Calculated properties

1. orthorhombic CN4Si2 (space group #41), Sr_C: DD-RSH-CAM (remark: this charge state isn't settled) nearest-neighbour Sr–N distance, charge state -1 2.34 angstrom, strontium displacement from the lattice site in the -1 charge state 1.96 angstrom, nearest-neighbour Sr–N distance, charge state -2 2.18 angstrom, strontium displacement from the lattice site in the -2 charge state 1.86 angstrom
2. Si2H6* → SiH3SiH2* + H*, Ru(10-15), 2.4 Me-amd nm⁻² precoverage, 1.69 nm² cell, Me-amd: N,N'-dimethylacetamidinate: RPBE//rev-vdW-DF2 (remark: any barrier to entering the layer is left out) E_a,app (from the gas-phase reactant) -1.47 eV
3. orthorhombic Si2Zr (space group #63), antimony diffusing by the vacancy mechanism, on Si's site, paired with a vacancy of Si, axes c < a < b: PBEsol on r2SCAN geometries (remark: not checked against measurements; activation energies built on it missed their lab check) migration barrier within the (010) plane 0.93 eV, upper bound on the barrier to 3D long-range migration, E_m 2.40 eV, energy of the highest solute–vacancy exchange transition state above the lowest-energy solute–vacancy pair 0.65 eV
4. protonolysis reaction SiHI2OCH3(g) + CH3OH(g) → SiI2(OCH3)2(g) + H2(g): transition-state theory with Eckart tunneling on ωB97M-V//ωB97X-D3(BJ) (remark: this method missed its lab check on rates) log₁₀ reaction probability per collision (100 °C, high-pressure limit) -20.3, log₁₀ reaction probability per collision (200 °C, high-pressure limit) -17.4, log₁₀ reaction probability per collision (300 °C, high-pressure limit) -15.4, log₁₀ reaction probability per collision (400 °C, high-pressure limit) -13.9
5. amorphous In-Zn mixed oxide with a molar In-to-Zn ratio of 5:1, O atom (bonded to 4 In; 2.83 Å from the defect) at interstitial H (charge -1; as H on metal; nearest metals In at 1.9 Å, In at 2.0 Å, Zn at 2.7 Å, In at 2.9 Å and In at 3.5 Å): r2SCAN meta-GGA (remark: not checked against measurements; a learned potential made the glass; usually not the lowest form at this charge; includes a lasting rearrangement of the glass; without the cell's charged background, about 0.2 eV higher per unit of positive charge; with the core hole its sign may differ) initial-state ΔBE(O 1s) vs. the O mean in the defect-free film 0.25 eV, initial-state O 1s core-level binding energy shift relative to the same atom in the defect-free structure 0.06 eV
6. decomposition of surface-bound H2O to surface-bound OH and H on Rh(211) with 5.6 coadsorbed Cl atoms per nm², 1.07 nm² cell: harmonic transition-state theory on RPBE//rev-vdW-DF2 lg(k_fwd/s⁻¹) at 200 °C 1.6, lg(k_fwd/s⁻¹) at 300 °C 3.6, lg(k_fwd/s⁻¹) at 400 °C 4.9, base-10 logarithm of the per-site reverse rate constant in s⁻¹ at 300 °C and unit coverages 7.8, log10(s_r) at 300 °C, with s_r the reactive sticking coefficient without blocking by the layer -11.0
7. cleavage of the Ge–Ge bond in Ge(GeH3)(OH)2-GeH3 (Ge cluster model) by F⁻ in aqueous solution, no further explicit waters, etchant at 1 mol/L, associative path: r2SCAN-D4/SMD//B3LYP-D4 (remark: this method missed its lab check; with so few waters the barrier may be far off; ωB97M-V's barriers for Ge and SiGe are far above those from measured etch rates) ΔG‡ at 25 °C (maximum rise in G from the reactants or any prior minimum) 57.1 kJ/mol, log₁₀(k_TST/s⁻¹) per bond (25 °C, [etchant] = 1 M) 2.8
8. hafnon (HfO4Si), P_Si-La_Hf complex, charge 0, C2v symmetry, atom: the defect's P, with 4 O as neighbours: r2SCAN meta-GGA largest eigenvalue of the on-site force-constant matrix (all other atoms held fixed) 73.8 eV/Å², intermediate principal value of the onsite force-constant tensor Φ_ii (all other atoms clamped) 64.1 eV/Å², on-site force constant along the softest direction (all other atoms fixed) 56.0 eV/Å²
9. Al(Me-amd)Cl2 adsorbed on NiAl(100) with Al termination, Me-amd: N,N'-dimethylacetamidinate: rev-vdW-DF2 carbon–carbon bond length in the adsorbate 1.52 angstrom, longest intra-adsorbate Al-Cl bond length 2.37 angstrom
10. amorphous In-Ga mixed oxide with a molar In-to-Ga ratio of 2:1, O atom (bonded to 3 In and 1 Ga at 2.00 to 2.29 Å), defect-free, quenched sample 6: r2SCAN with semicore states (remark: such values missed their lab check; a learned potential made the glass) ¹⁷O NMR quadrupolar coupling parameter C_Q 0.96 MHz
11. Si2N2O on Si(001), Si dangling bond (backed by three Si, a centre of the Pb family) with N in place of the Si near the interface, 0.9 Å into the Si from interface 1: HISS (remark: one site in one model; one charge is only metastable; the same calculation in HSE06 missed its lab check) trap energy E_T − E_V for the -1/-2 transition, referenced to the Si valence band 1.53 eV
12. baddeleyite-type HfO2, W_Hf-Ba_Hf complex, charge -2, spin 1, about C1 symmetry, nucleus: Hf with 7 O at 1.93 to 2.48 Å, 3.53 Å from the atom with the most spin: HSE06 hybrid DFT (remark: hardly checked against measurements for such a metal; the isotropic part lacks core polarization) ¹⁷⁷Hf A-tensor eigenvalue of smallest magnitude 5.04 MHz, intermediate-magnitude principal value of the ¹⁷⁷Hf hyperfine tensor 5.87 MHz, largest-magnitude principal value of the ¹⁷⁷Hf hyperfine tensor 6.79 MHz